Computed values

Q: What does r²SCAN give for the crystalline W/a-HfO2 interface, with 4.5 O/nm² at the interface (remark: a learned potential made the glass; this method failed its lab check)?
A: The effective work function is 4.083 eV.

Task: estimate the r2SCAN+rVV10 result for Pm-3m YAg(110) on Fm-3m PbS(110) (remark: this method failed a lab check: work of separation).
Answer: work of separation 1.73 J/m²